First-principles data

Crystal  Space group  Case  Method  Mean distance from Pd to its 6 nearest neighbours [Å]  Mean distance from Pt to its 6 nearest neighbours [Å]
PdPtGeSi  Pc  2/2 SL  r²SCAN  2.553  2.556